First-principles data

rhombohedral Au₉In₃Bi₂Sb in #146
functional: PBEsol
remark: doubtful: the cell and its end members may not have kept one structure
ΔH_mix relative to Au₃InBi (P3m1) and Au₃InSb (P3m1): -1.915 meV/atom